a shorted capacitor of wurtzite Al0.67Sc0.33N (0001) between Pt(111) electrodes, 8 cation planes thick, ordered alloy with zigzag chains of the rarer cation, fcc Pt strained to fit the film, abrupt single-domain model, polarized from bottom to top, with one added N atom in the layer of cation plane 2 from the bottom, one per 55 Å², neutral cell
functional: spin-polarized r²SCAN+rVV10 on geometries relaxed without spin
remark: not checked against measurements
formation energy of the added N (relative to N2 at 0 K, uncorrected): 2.63 eV